DFT results

According to r2SCAN + Landauer transport, O at the Σ9 (221)[1-10] symmetric tilt grain boundary in bcc W (interstitial solute, N/A = 1.11 nm⁻²) (remark: this method missed its lab check on pure metals' clean boundaries; may not be converged) has a ΔγGB (specific resistance change from the clean GB) of 0.010 fΩ m², an area-specific resistance of 1.85 fΩ m², an average probability of electron reflection of 60.7 % and a specific Landauer conductance (per unit area) of 0.3276 ×10¹⁵ S/m².